Calculated properties

Task: estimate the DFT-r2SCAN result for an O-vacancy–2H complex near the interface of an Al₂O₃ overlayer on GaN(0001) (1.1 Å into amorphous Al₂O₃ from interface 1 (Ga face, (0001), of GaN)) (remark: one site in one model; includes a wider rearrangement of the stack; a lower structure may be missing; the passivant doesn't stay bonded at the defect; not checked against measurements).
Answer: binding energy (positive if bound) relative to 2 separate atoms of interstitial H 5.1 Å into the amorphous Al2O3 (Fermi level at the VBM of GaN) -3.25 eV